3C-SiC [F-43m], Hf on C's site, neutral, Hf relaxed off the site, like an interstitial beside a vacancy / PBEsol (partly with r²SCAN force constants) + T-matrix and Boltzmann transport (remark: the same calculation in r2SCAN missed its lab check; may not be converged in the phonon mesh; rough, as it's largely extrapolated to long waves; from a small supercell, whose images affect the defect strongly) / lattice thermal conductivity at 300 K (1e21 defects/cm³): 30.7 W/(m K)